Calculated properties

formula, symmetry, case, observed, method, remark, result
ZnMoO4, P2/c, "Pb substituting for Zn, 1 in 8", -, DFT-r2SCAN, -, lattice constant a 4.767 Å; lattice parameter b 5.819 Å; lattice constant c 4.913 Å; average of the 6 shortest interatomic distances from the doping site 2.385 Å; volumetric strain based on volume per atom 4.206 %
PtCu3 (1 0 0), I4/mmm, film thickness 5.6 Å, -, rev-vdW-DF2, -, electronic DOS in a window of about ±0.2 eV centered on the Fermi energy 0.372 states/eV per atom
FeNi4Al, C2/m, -, -, DFT-PBEsol, -, net magnetic moment μ 0.57 Bohr magnetons per atom
Ca2Sc2Sb2P, I4/mmm, "neutral V_Sc, 35-atom host supercell", -, DFT (LDA), -, electronic DOS in a window of about ±0.4 eV centered on the Fermi energy 0.468 states/eV per atom
SnPSe3, P21/c, "Ga_Sn, sublattice concentration 1/8", undoped SnPSe3 (P21/c): band gap = 1.73 eV (single crystal), DFT-HSE06, -, computed largest spacing between adjacent energy levels near the Fermi level 1.433 eV; computed ε(lowest unoccupied) − ε(highest occupied) 0.000 eV
Al5P3AsSb (11-20), R3m, film thickness 8.0 Å, -, DFT-HSE06, -, computed minimum direct band gap 1.807 eV
wurtzite BeO, P63mc, "Zn substituting for Be, 1 in 36", -, DFT-HSE06, -, lattice constant a 2.703 Å; lattice constant c 4.386 Å; average of the 4 shortest interatomic distances from the doping site 1.875 Å; volumetric strain based on volume per atom 1.882 %
Ba3Sr5Ca2Zn2, Imm2, -, -, DFT (LDA), -, E_f -0.01 eV per atom
β-RbCO2, -, -, -, DFT-PBEsol, -, E_f -1.61 eV per atom
Co3Ni5, Cmmm, "Fe_Ni (site 3 of 3), sublattice concentration 1/20", -, DFT-PBEsol, -, electronic DOS in a window of about ±0.4 eV centered on the Fermi energy 1.210 states/eV per atom; spin polarisation in the vicinity of the Fermi level -67.55 %; net magnetic moment of the simulation cell (spin only) 34.92 μ_B; largest atomic spin magnetic moment 2.568 μ_B
Nb5Si3, Fmmm, "vanadium dopant on a silicon site (10-fold site), sublattice concentration 1/12", -, DFT-PBEsol, -, electronic DOS in a window of about ±0.4 eV centered on the Fermi energy 0.493 states/eV per atom
Sr2CuP2O8, C2/m, "(001) surface, 6.3 Å film", -, r2SCAN+D3(BJ)-ATM, not the ground state, IP 5.97 eV